Ga3Bi2 in R-3c | r2SCAN+rVV10 | interband imaginary permittivity ε″ at 0.5 eV 98 | interband imaginary permittivity ε″ at 0.75 eV 66 | interband imaginary permittivity ε″ at 1 eV 54 | interband imaginary permittivity ε″ at 1.25 eV 37 | interband imaginary permittivity ε″ at 1.5 eV 33 | interband imaginary permittivity ε″ at 2 eV 35
K₂PtH₂F₈ in P2₁/c | r2SCAN | ⟨q_Bader⟩(K) 0.92 e | ⟨q_Bader⟩(Pt) 2.01 e | ⟨q_Bader⟩(H) 0.75 e | ⟨q_Bader⟩(F) -0.67 e
intermetallic Ti₄Au₂In₅ in P2/m | r2SCAN | magnetic moment 0.0 μ_B/atom
C10H13Cl3S2Se in P-1 | r2SCAN+rVV10 shifted to the HSE06 gap | direct absorption onset at α = 1 μm⁻¹ 4.11 eV | calculated absorption onset relative to the band gap 0.59 eV | direct absorption onset at α = 10 μm⁻¹ 4.96 eV | coefficient of direct absorption for 589 nm light 0.00 per μm | photovoltaic efficiency limit of a 0.5 μm film from direct optical transitions 0.2 %
La3Rh4Ge4 in Immm | r2SCAN | distance between the nearest rhodium and germanium atoms 2.46 angstrom | distance between the nearest lanthanum and rhodium atoms 3.18 angstrom | distance between the nearest lanthanum and germanium atoms 3.19 angstrom
intermetallic ZrCu₄In in F4̄3m | r2SCAN | modulus of elasticity in shear 43.0 GPa | elastic modulus 117 GPa | Poisson ratio (ν) 0.36 | crystallographic density D_x 8.76 g/cm^3 | modulus of hydrostatic compression 140 GPa | universal anisotropy 2.0
LaIrAl₄Si₂ (lanthanum iridium aluminum silicide) in P4/mmm | r2SCAN | PDOS(E_F) of lanthanum 5d orbitals per eV per atom of La 0.32 | PDOS(E_F) of lanthanum 4f orbitals per eV per atom of La 0.18 | PDOS(E_F) of iridium 5d orbitals per eV per atom of Ir 0.070 | PDOS(E_F) of aluminum 3p orbitals per eV per atom of Al 0.21 | PDOS(E_F) of silicon 3p orbitals per eV per atom of Si 0.20
Ca₂VPt₃Si₄ (calcium vanadium platinum silicide) in P4̄m2 | r2SCAN | ⟨q_Bader⟩(Ca) 1.42 e | ⟨q_Bader⟩(V) 0.91 e | ⟨q_Bader⟩(Pt) -1.93 e | ⟨q_Bader⟩(Si) 0.51 e
SrPtSn2 in Cmcm | r2SCAN | elastic stiffness C44 32.1 GPa | elastic stiffness C55 26.0 GPa | elastic stiffness C66 15.3 GPa
LaHI₂ in R3m | r2SCAN+rVV10 shifted to the HSE06 gap | direct absorption onset at α = 1 μm⁻¹ 4.08 eV | calculated absorption onset relative to the band gap 0.07 eV | direct absorption onset at α = 10 μm⁻¹ 4.40 eV | coefficient of direct absorption for 589 nm light 0.00 per μm | photovoltaic efficiency limit of a 0.5 μm film from direct optical transitions 0.0 %
Ca₂LaBiN (calcium lanthanum bismuth nitride) in P4/mmm | r2SCAN+rVV10 | average volume of calcium atoms by Bader partitioning 14.7 Å3 | average volume of lanthanum atoms by Bader partitioning 24.2 Å3 | average volume of bismuth atoms by Bader partitioning 50.1 Å3 | average volume of nitrogen atoms by Bader partitioning 18.3 Å3
C8H4Br3N in P21/c | r2SCAN+rVV10 shifted to the HSE06 gap | refractive index (589 nm, 20° from c) 1.75 | refractive index n along [010] at λ = 589 nm 1.93 | index of refraction at 589 nm along a principal axis tilted 18° from a 2.22
CeFeSi (cerium iron silicide) in P4/nmm | r2SCAN | D(E_F) 0.92 per eV per atom
Sn₂BiAs (tin bismuth arsenide) in R3̄m | r2SCAN+rVV10 | ΔH_f 0.0 eV/atom
intermetallic Ga₇Sn in Fm3̄m | r2SCAN | unscreened Drude ħω_p 11.19 eV | lowest bulk plasmon energy 13.53 eV | −ε_1/ε_2 at 633 nm 2.5 | percentage of solar radiation absorbed by an opaque slab 8 % | fraction of daylight transmitted by a 10-nm-thick film 9 % | mean interband ε″ (800–2500 nm) 40
BaCa2As2 in P-3m1 | r2SCAN+rVV10 | bulk elastic modulus 40 GPa